DFT results

| crystal | space group | theory | remark | net moment [μB per atom] |
|---|---|---|---|---|
| Sc2PdB3C3Bi | R3, #146 | r²SCAN | - | 0.0 |
| Ti2BO | Cmcm, #63 | r²SCAN | the magnetic order is undecided | 0.0 |
| CdGaAsSe | R3m | r2SCAN+rVV10 | - | 0.0 |
| Bi2Nb3Te5 | R3m | r2SCAN+rVV10 | - | 0.0 |
| Mg4ScO5 | R-3m, #166 | r²SCAN | - | 0.0 |
| CsAu9Ga16 | P4/mmm, #123 | r2SCAN+rVV10 | - | 0.0 |
| LiNi7O8 | P-1, #2 | r²SCAN | the magnetic order is undecided | 0.0 |
| ZnBe2Se2S | Imm2, #44 | r²SCAN | - | 0.0 |
| Rh2MoO6 | P4_2/mnm, #136 | r2SCANh | - | 0.0 |
| Ru4Nb10O7 | P4/mmm | r²SCAN | - | 0.0 |
| MoRu3Si4 | R3 | r²SCAN | - | 0.0 |
| Fe3Rh2Ir3 | P4/mmm | r²SCAN | - | 0.0 |
| Ca(IO3)2 | P21 | r2SCAN+rVV10 | - | 0.0 |
| PdMoO4 | Cmmm, #65 | r2SCAN+U | - | 0.0 |
| hafnium oxysulfide | P6_3mc, #186 | r2SCAN+rVV10 | - | 0.0 |
| Os4Al7Ge | P4mm, #99 | r²SCAN | - | 0.0 |
| Hg3O2 | R32 | r2SCAN+D4 | - | 0.0 |
| YZrNbB6 | R3m, #160 | r²SCAN | - | 0.0 |
| W15O37N3 | C2/m, #12 | r²SCAN | the magnetic order is undecided | 0.0 |
| Ta4C3N | Pm-3m | r²SCAN | - | 0.0 |
| ZnGaSnAs3 | P222_1, #17 | r2SCAN+rVV10 | - | 0.0 |
| BaO | P4/nmm | r²SCAN | - | 0.0 |
| PrScPt4 | F-43m, #216 | r²SCAN | 4f moments left out | 0.0 |
| potassium cuprate(III) | Immm, #71 | r2SCAN+U | - | 0.0 |